DFT results

C6H8CuIN2 (space group P2_1/c) by r2SCAN+rVV10 => theoretical smallest direct gap including spin–orbit coupling (SOC) 1.71 eV
Ba2PtAs3 (space group Fmmm) by r2SCAN+rVV10 => E_f -1.03 eV atom⁻¹
Ta2MnB2 (space group P4/mbm) by DFT-r2SCAN => volume 11.2 Å³/atom
Zr2Ti4Zn3N3 (space group C2/c) by DFT-r2SCAN => principal EFG component Vzz at the Zr site 4.52 ×10²¹ V/m², EFG asymmetry parameter η at the Zr site 0.33, magnitude of the Zr quadrupole coupling constant 19.2 MHz, highest-frequency Zr NQR line 5.65 MHz
C14H18BrNO4S (space group P2_1) by r2SCAN+rVV10 => volume 9.7 Å³/atom
C12H14ClN4O7Re (space group P-1) by r2SCAN+rVV10 => magnitude of the Cl quadrupole coupling constant 0.935 MHz, highest-frequency Cl NQR line 0.480 MHz
Fr2LiIr(CN)6 (space group Fm-3m) by DFT-HSE06 => theoretical E_gap 6.42 eV
Mg3SeS2 (space group Immm) by DFT-r2SCAN => mean atoms-in-molecules (AIM) basin volume for Mg 5.8 Å^3, mean atoms-in-molecules (AIM) basin volume for Se 33.1 Å^3, mean atoms-in-molecules (AIM) basin volume for S 30.4 Å^3